DFT results

According to MACE-MPA-0 (machine-learned potential), ZrSi$_{5}$C$_{4}$Ge$_{2}$ (space group R3, No. 146) has a cell volume per atom of 14.0 Å^3/atom.
According to HSE06@PBE, InAlO$_{3}$ (space group P6$_{3}$/mmc, No. 194) has a computed min. direct gap of 4.078 eV.
At the PBEsol level, NbAg (space group P4/nmm) (+1% biaxial strain in the (001) plane, other dimensions held) shows a D(E) averaged from about 0.2 eV below to about 0.2 eV above E$_{F}$ of 0.799 states/eV per atom, an average band velocity magnitude at E$_{F}$ of 3.928 10⁵ m/s, a strain-induced change in total energy of 3.531 meV per atom and a mean biaxial stress (tension positive) of 3.377 GPa.
At the PET-OMat-S (machine-learned potential) level, Ta$_{5}$N$_{6}$ (space group P6$_{3}$/mcm, No. 193) (+1.6% strain applied along the [11$\bar{2}$0] axis) shows a strain-induced change in total energy of 3.448 meV per atom and a tension-positive uniaxial stress of 6.265 GPa.
According to PBE, Zr$_{8}$CN$_{7}$ (space group C2/m, No. 12) (remark: without LO-TO splitting) has a highest optical phonon frequency at Γ of 583 cm-1.
According to WC, MnMoGe$_{2}$ (space group P2$_{1}$, No. 4) has a D(E) averaged from about 0.2 eV below to about 0.2 eV above E$_{F}$ of 0.608 states/eV per atom, a spin polarization P close to the Fermi level of 1.91 % and a max. atomic spin moment m$_{s}$ of 2.507 μ_B.
At the vdW-DF-cx level, cubic lead hafnium oxide (space group Pm$\bar{3}$m, No. 221) (Pm-3m starting model) shows an E$_{f}$ of -2.76 eV/atom.
According to PBE, Cu$_{2}$GaAlO$_{4}$ (space group C2/m, No. 12) has a crystallographic density D$_{x}$ of 5.504 g/cm^3, a ⟨d$_{NN}$⟩ of 1.900 Å, an a of 11.62 Å, a unit-cell parameter b of 2.948 Å, a c-axis lattice parameter of 5.126 Å and a β angle of the conventional unit cell of 98.44 °.
At the PBEsol level, trisodium arsenide (Na$_{3}$As) (space group P6$_{3}$/mmc, No. 194) shows a compression modulus of 23 GPa. When it is measured, the bulk modulus is 24.5 GPa (α).
According to PBE, W$_{3}$MoGe$_{3}$Si$_{5}$ (space group P4mm, No. 99) ((001) plane strained biaxially by +2.4%, remaining dimensions unchanged) has a D(E) averaged from about 0.4 eV below to about 0.4 eV above E$_{F}$ of 0.169 states/eV per atom.
According to PBE+D3(BJ), Mo3ReS5Se3 (space group P3m1) has an a of 3.211 Å, a c-axis lattice parameter of 24.43 Å, a crystallographic density D$_{x}$ of 6.633 g/cm^3 and a ⟨d$_{NN}$⟩ of 2.440 Å.
According to CHGNet 0.3.0 (machine-learned potential), TaSiC$_{2}$ (space group Pm, No. 6) has a cell volume per atom of 12.2 Å^3/atom.
At the PBE level, BaPbSn$_{2}$O$_{6}$ (space group P4/mmm, No. 123) (-3% strain applied along the [110] axis) shows a m$_{e}$* of 0.21 m_e.
According to PBEsol, InGaAsP (space group Cm, No. 8) (-3% (010) biaxial strain) (remark: doubtful: the gap is so narrow that the bands may be inverted) has a m$_{e}$* of 0.06 m_e.
At the SevenNet-l3i5 (machine-learned potential) level, Ge$_{7}$Si$_{3}$ (space group R3m, No. 160) shows a lowest zone-center optical phonon frequency (negative if imaginary) of 48.49 cm-1.
According to r2SCAN, Ga$_{4}$Br$_{7}$ (space group R$\bar{3}$m, No. 166) ((0001) plane strained biaxially by +1.5%, remaining dimensions unchanged) has a m$_{e}$* of 0.63 m_e.